compound  case  theory  remark  piezoelectric charge coefficient (d33) [pm/V]  piezoelectric charge coefficient (d31) [pm/V]  piezoelectric charge coefficient (d15) [pm/V]  d33,f with in-plane substrate clamping, along c [pm/V]
wurtzite-type AlN with beryllium substituted on 8.33% and germanium on 8.33% of the cation sites  fully relaxed, single Al40Be4Ge4N48 SQS, single domain  r2SCAN+rVV10  this method missed its lab check  4.8  -1.9  -2.2  3.71